DFT results

a 6-atom Sb cluster on TiN(111), with a full layer of NH in the places of the next N, lowest form found, unreacted with the surface / RPBE (remark: the same calculation in r2SCAN+rVV10 missed its lab check; an idealized termination) / binding energy per atom against isolated adatoms (positive if bound): 1.93 eV / energy to detach one atom as an isolated adatom: 2.29 eV / binding energy per atom against free atoms (positive if bound): 2.07 eV / energy to split into adsorbed clusters of 4 and 2 atoms: 0.92 eV / energy to split into adsorbed clusters of 3 and 3 atoms: 2.04 eV